Computed values

With r2SCAN, we obtain for V(In)-mediated Ga(In) diffusion in zinc-blende indium phosphide (-3 charge state) (remark: this method missed its lab check) a ΔE_m for three-dimensional migration of 2.27 eV.
Calculations on Ar migration by the interstitial mechanism in WS2 (space group P63/mmc) (bulk 2H, charge 0) with HSE06 (remark: r2SCAN's barrier changed by -0.38 eV from the smaller supercell to the larger, so it may not be converged in the cell's size) yield a migration barrier within the (0 0 1) plane of 1.58 eV.
Calculations on interstitial Ar diffusion in bixbyite yttrium oxide (neutral) with r2SCAN (remark: this method missed its lab check) yield a ΔE_m for three-dimensional migration of 1.82 eV.
With RPA+ on r²SCAN's orbitals, we obtain for interstitial C diffusion in β-silicon nitride (-2 charge state) (remark: this method missed its lab check) a diffusion barrier along [0 0 1] of 1.67 eV.
With RPA+ on HSE06's orbitals, we obtain for Sn migration by the vacancy mechanism in SnO2 (rutile, charge -4) (remark: In 72 sites r2SCAN's value is 2.70 eV, so it may not be converged with the cell's size; r2SCAN's value in the smaller cell, where this and the later corrections are taken, differs from the larger cell's by 0.26 eV; not checked against measurements) a barrier height for a single migration step of 3.20 Å (shortest jump length) of 2.46 eV.
With HSE06, we obtain for Ru migration by the interstitial mechanism in BAs (zinc-blende, charge 0, unpaired electrons: 2) (remark: this method missed its lab check) a ΔE_m for three-dimensional migration of 2.14 eV.
With r2SCAN, we obtain for interstitial Si diffusion in hexagonal lanthanum oxide (neutral) (remark: this method missed its lab check) a migration energy within the (0 0 1) plane of 0.98 eV.
Calculations on Ag migration by the vacancy mechanism in C14H14AgN5O3 (space group P2/c) (charge: 1, path: the easiest) with r²SCAN+rVV10 on a learned potential's paths yield a barrier height for migration of 1.65 eV.
Calculations on Y migration by the vacancy mechanism in YF3 (orthorhombic, charge -3) with HSE06 (remark: In 64 sites r2SCAN's value is 2.99 eV, so it may not be converged with the cell's size; r2SCAN's value in the smaller cell, where this and the later corrections are taken, differs from the larger cell's by 0.21 eV; not checked against measurements) yield a barrier height for a single migration step of 3.85 Å (second-shortest distance) of 2.64 eV.
With RPA+ on r²SCAN's orbitals, we obtain for interstitial Al diffusion in bixbyite indium oxide (+3 charge state) (remark: this method missed its lab check) a ΔE_m for three-dimensional migration of 1.60 eV.
Calculations on interstitial Be diffusion in α-quartz silica (+2 charge state) with RPA+ on r²SCAN's orbitals (remark: this method missed its lab check) yield a diffusion barrier along [0 0 1] of 0.49 eV.
With r²SCAN on a learned potential's paths, we obtain for Sr vacancy hopping in strontium palladium zirconium oxide Sr2PdZrO6 (space group P2_1/c) (ion charge: 2, path: the easiest) a barrier height for migration of 3.29 eV.
With r2SCAN, we obtain for interstitial Mn diffusion in ordered zinc-blende Si0.5Ge0.5 (+1 charge state, unpaired electrons: 4) a ΔE_m for three-dimensional migration of 0.51 eV.
Calculations on Ca migration by the vacancy mechanism in CaF2 (fluorite-type, charge -2) with r2SCAN (remark: not checked against measurements) yield a barrier height for a single migration step of 3.85 Å (shortest jump length) of 2.19 eV.
Calculations on interstitial Zn diffusion in zinc indium gallium oxide Zn4InGaO7 (space group P6_3/mmc) (ion charge: 2, path: the easiest) with r²SCAN on a learned potential's paths yield a barrier height for migration of 0.86 eV.
Calculations on interstitial Ru diffusion in wurtzite aluminum nitride (+2 charge state) with RPA+ on HSE06's orbitals (remark: this method missed its lab check) yield a migration energy within the (0 0 1) plane of 3.47 eV.
With HSE06, we obtain for Ru migration by the interstitial mechanism in ZnTe (zinc-blende, charge 0, unpaired electrons: 2) (remark: The search reached its limit of time before it had tried every likely hop, so a lower path is likelier than usual; this method missed its lab check) a ΔE_m for three-dimensional migration of 0.79 eV.
With HSE06 on a learned potential's paths, we obtain for O vacancy hopping in BaY2O4 (barium yttrium oxide) (space group Pnma) (ion charge: -2, path: the easiest) a barrier height for migration of 0.52 eV.
Calculations on Be migration by the interstitial mechanism in SiC (3C, charge +2) with RPA+ on r²SCAN's orbitals (remark: this method missed its lab check) yield a ΔE_m for three-dimensional migration of 2.62 eV.
With HSE06, we obtain for interstitial Li diffusion in zircon-type ZrSiO4 (+1 charge state) (remark: this method missed its lab check) a diffusion barrier along [0 0 1] of 0.09 eV.
With RPA+ on r²SCAN's orbitals, we obtain for interstitial Al diffusion in zinc-blende ZnSe (+3 charge state) (remark: In r2SCAN a form with the displaced host atom further from the guest, or the host further rearranged, lies up to 0.2 eV below the lowest compact form; this method missed its lab check) a ΔE_m for three-dimensional migration of 1.67 eV.
With RPA+ on HSE06's orbitals, we obtain for V(O)-mediated S(O) diffusion in tetragonal strontium titanate (+2 charge state) (remark: this method missed its lab check) a ΔE_m for three-dimensional migration of 1.01 eV.
Calculations on Ba vacancy hopping in Nb2Ba2TeO10 (space group Pbca) (ion charge: 2, path: the easiest) with HSE06 on a learned potential's paths yield a barrier height for migration of 1.34 eV.
Calculations on interstitial K diffusion in wurtzite gallium nitride (space group P6_3mc) (+1 charge state) with r2SCAN yield a migration barrier within the (0 0 1) plane of 0.48 eV and an upper-bound estimate of the three-dimensional migration energy barrier of 1.64 eV.